At the r²SCAN level, CdHgMg4S6 [P3m1] shows an energy of formation of -1.28 eV/atom. According to MACE-MPA-0 (machine-learned potential), SrAu2In5 [C2/m] has a volume of 25.7 Å³/atom.